formula; system; functional; remark; energy of the same dissociation from the separated reactants to its lowest product found, which may be bonded otherwise than in the equation [eV]
fluorinated wurtzite ZnO(0001), with 5.6 bridging F per nm²; etch step *ZnF + HF(g) → *ZnF-F + H (on 1 O), where F is shared with Zn and Zn (HF splitting its H-F bond), at a site with one Zn that starts bonded to O at 1.93, O at 1.93, O at 1.94 and F at 2.07 Å, 1.08 nm² cell; RPBE//r2SCAN+rVV10; "not checked against measurements; other bonds change too; the polar slab has an unscreened field"; -0.34